{"compound": "YInO3", "space_group": "P63cm", "system": "Ta substituting for Y (site 2 of 2), 1 in 6", "method": "PBEsol+SOC", "remark": "doubtful", "total spin moment per cell [Bohr magnetons]": 0.244, "largest local magnetic moment (spin contribution) [Bohr magnetons]": 0.020}
{"compound": "MgCe₂Si₂", "space_group": "P4/mbm", "system": "Zn_Mg defect, sublattice concentration 1/6", "method": "r2SCAN", "total spin moment per cell [Bohr magnetons]": 9.493, "largest local magnetic moment (spin contribution) [Bohr magnetons]": 0.720}
{"compound": "Ba₂ZrTiO₆", "space_group": "P4mm", "system": "Nb_Zr defect, sublattice concentration 1/4", "method": "r2SCAN+D3(BJ)", "remark": "doubtful", "total spin moment per cell [Bohr magnetons]": 0.333, "largest local magnetic moment (spin contribution) [Bohr magnetons]": 0.042}
{"compound": "Cd₂GeAs₄", "space_group": "Pnma", "system": "Mn_Cd defect, sublattice concentration 1/8", "method": "optB88-vdW", "remark": "doubtful: the moment doesn't fit the electron count, so bands are partly filled on this k-mesh", "total spin moment per cell [Bohr magnetons]": 4.892, "largest local magnetic moment (spin contribution) [Bohr magnetons]": 4.393}